DFT results

With r2SCAN+rVV10, we obtain for the magnesium telluride(213̄0) surface (P6₃/mmc, #194) a surface formation energy of 0.56 J m-2.
With r2SCAN meta-GGA, we obtain for the (10-17) surface of Sc4Ti3O12 (R3m) (remark: may be polar) a surface formation energy of 1.17 J m-2.
With r2SCAN+rVV10, we obtain for the (100) surface of TlSn2Br5 (Pna21) a surface formation energy of 0.22 J m-2.
Calculations on the ThTc₃C(111) surface (Pm3̄m, #221) with r2SCAN+rVV10 yield a surface formation energy of 2.42 J m-2.
With r2SCAN+rVV10, we obtain for the (214) surface of Cs4Cd2GeSiTe8 (Pca21) a surface formation energy of 0.35 J m-2.
With r2SCAN meta-GGA, we obtain for the Rh₂B(100) surface (P4₂/mnm, #136) (remark: perhaps lowered by a distortion) a surface formation energy of 1.84 J m-2.
With r2SCAN meta-GGA, we obtain for the lithium metaborate(111̄) surface (C2/m, #12) a surface formation energy of 0.19 J m-2.
Calculations on the (010) surface of Cs2Zn3Te4 (Ibam) with r2SCAN meta-GGA yield a surface formation energy of 0.23 J m-2.
Calculations on the Pb₂GeTa₄O₁₃(011) surface (P2₁, #4) with r2SCAN meta-GGA yield a surface formation energy of 0.91 J m-2.
With r2SCAN meta-GGA, we obtain for the Ir₂Pt₆BeSi₃(021) surface (Cmmm, #65) a surface formation energy of 1.95 J m-2.
With r2SCAN meta-GGA, we obtain for the TiTaO₃N(101) surface (P2₁, #4) a surface formation energy of 1.19 J m-2.
With r2SCAN meta-GGA, we obtain for the (110) surface of MnSnN2 (Pna21) a surface formation energy of 1.21 J m-2.
With r2SCAN meta-GGA, we obtain for the Dy₃Er₃Pb₂B₂(101̄4) surface (R3̄m, #166) a surface formation energy of 1.33 J m-2.
With r2SCAN meta-GGA, we obtain for the LiHg₂(101̄3) surface (P6₂22, #180) a surface formation energy of 0.46 J m-2.
Calculations on the (103) surface of RuBe3 (P21/c) with r2SCAN meta-GGA yield a surface formation energy of 2.82 J m-2.
With r2SCAN meta-GGA, we obtain for the Y₄C₅(100) surface (Pbam, #55) a surface formation energy of 1.39 J m-2.